compound  symmetry  method  result
Y3Ag4Ge2Si2  #71  r²SCAN  mean atoms-in-molecules (AIM) basin volume for Y 16.0 Å³; mean atoms-in-molecules (AIM) basin volume for Ag 19.6 Å³; mean atoms-in-molecules (AIM) basin volume for Ge 25.4 Å³; mean atoms-in-molecules (AIM) basin volume for Si 19.1 Å³
La3YAl2  #26  r²SCAN  ε_2^inter(3 eV) 12; ε_2^inter(5 eV) 5.1
SrCa2PuO6  #146  r2SCAN shifted to the HSE06 gap  direct absorption onset at α = 1 μm⁻¹ 2.79 eV; calculated absorption onset relative to the band gap 0.03 eV; direct absorption onset at α = 10 μm⁻¹ 4.19 eV; direct absorption coefficient at 589 nm 0.00 per μm; ideal solar cell efficiency for a 0.5 μm thick absorber with direct absorption only 3.1 %
YbFe6Ge6  #191  r²SCAN  elastic constant C11 237 GPa; elastic constant C12 68.7 GPa; elastic constant C13 54.6 GPa; elastic constant C33 322 GPa; elastic constant C44 67.8 GPa